Simulation summary

crystal & system & method & remark & 0 K thermochemical limit for the reaction [eV] \\
\hline
e + CrO2F → F + CrO2+ + 2e (dissociative ionization, gas phase) & - & CCSD(T)//ωB97X-D3(BJ) & not checked against measurements; some of this molecule's thresholds have a large triples correction; spin-contaminated & 14.41 \\
the gas-phase ion-pair formation e⁻ + GaH2(OEt) → GaH2⁻ + OEt⁺ (rearranged) + e⁻ & - & r2SCAN-D4//ωB97X-D3(BJ) & not checked against measurements & 9.12 \\
loss of O⁻ from WOCl2 on gas-phase electron attachment to leave neutral WCl2 & - & ωB97M-V//ωB97X-D3(BJ) & not checked against measurements; a ground state's spin is unsure & 6.11 \\
the gas-phase dissociative ionization e⁻ + CoCl → Co + Cl⁺ + 2 e⁻ & - & CCSD(T)//ωB97X-D3(BJ) & not checked against measurements; spin-contaminated & 16.85 \\
dissociative electron attachment to gas-phase CH2CN producing CN⁻ and CH2 & parent molecule: cyanomethyl radical & r2SCAN-D4//ωB97X-D3(BJ) & not checked against measurements & 2.13 \\
reaction CF3CN(g) + e⁻ → CF3(g) + CN⁻(g) & parent molecule: trifluoroacetonitrile & PBE0-D3(BJ)//ωB97X-D3(BJ) & not checked against measurements & 0.97 \\
e + AlHBr → H + AlBr+ + 2e (dissociative ionization, gas phase) & - & B2GP-PLYP-D3(BJ)//ωB97X-D3(BJ) & not checked against measurements & 10.43 \\
Br⁻ + BiBr⁺ ion-pair channel of gas-phase BiBr2 under electron impact & - & B2GP-PLYP-D3(BJ)//ωB97X-D3(BJ) & not checked against measurements & 7.03 \\